formula & symmetry & system & functional & remark & electron effective mass [m_e] & expt. \\
\hline
tetragonal Zn$_2$SiS$_4$ & #122 & - & r2SCAN & - & 0.41 & - \\
rhombohedral gallium aluminum phosphide (Ga$_2$Al$_5$P$_7$) & #160 & -2% uniaxial strain along [11-20] & PBEsol & - & 0.34 & - \\
Ga2Al2B3As7 & R3m & - & r2SCAN & - & 0.20 & - \\
hexagonal indium aluminum sulfide (InAlS$_3$) & #194 & -2% biaxial strain in the (10-10) plane & PBEsol & - & 0.15 & - \\
rhombohedral zirconium tin sulfide (ZrSn$_2$S$_6$) & #148 & - & LDA & doubtful: the gap is so narrow that the bands may be inverted & 0.48 & - \\
orthorhombic C$_4$H$_6$I$_2$N$_2$Zn & #63 & - & GLLB-SC & - & 1.12 & - \\
delafossite CuGaO$_2$ & - & - & SOGGA11 & - & 0.51 & - \\
Mg2Zn3S2Se3 & Imm2 & +1% biaxial strain in the (010) plane & PBEsol & - & 0.15 & - \\
β-Mg$_2$V$_2$O$_7$ & - & +3% biaxial strain in the (001) plane, other dimensions held & r2SCAN & doubtful & 4.34 & - \\
double perovskite Ba$_2$YSbO$_6$ & - & - & HSE06 & - & 0.39 & - \\
tetragonal lead cadmium sulfide (Pb$_3$Cd$_2$S$_5$) & #139 & +0.75% biaxial strain in the (100) plane & r2SCAN & - & 0.27 & - \\
monoclinic Rb$_2$LaSbTe$_3$S & #6 & - & rVV10 & doubtful & 0.24 & - \\
monoclinic POF & #4 & - & GLLB-SC & - & 1.62 & - \\
monoclinic C$_2$Br$_4$ & #14 & at 2 GPa & rev-vdW-DF2 & - & 1.19 & - \\
triclinic C$_{14}$H$_{22}$CuN$_4$ & #2 & at 0.5 GPa & LDA & doubtful & 4.70 & - \\
tetragonal WO$_3$ & #130 & - & PBEsol & doubtful: the cell's symmetry or starting geometry may have kept it from a lower structure & 0.24 & WO3 (P21/c): electron mass 0.9 m_e (298 K, approximate value) \\
Zn3Al2O6 & R3m & - & LDA & - & 0.29 & - \\
monoclinic In$_2$HfBr$_2$I$_4$ & #12 & +1.5% biaxial strain in the (100) plane & r2SCAN & - & 1.11 & - \\
cubic KNbO$_3$ & - & at 8 GPa & WC & - & 0.37 & - \\
monoclinic Mg$_2$ZnCdSeTe$_3$ & #6 & - & r2SCAN & - & 0.17 & - \\
CuAgGa2S3Te & Cm & - & vdW-DF & doubtful: the gap is so narrow that the bands may be inverted & 0.11 & - \\
monoclinic Al$_7$P$_6$Sb & #8 & -0.75% uniaxial strain along [010] & PBEsol & doubtful & 0.31 & - \\
tetragonal NaMg$_4$PAs$_2$ & #123 & - & OFR2 & - & 0.40 & - \\
monoclinic calcium vanadium oxide (Ca$_3$V$_2$O$_8$) & #12 & - & HLE16 & doubtful & 3.29 & - \\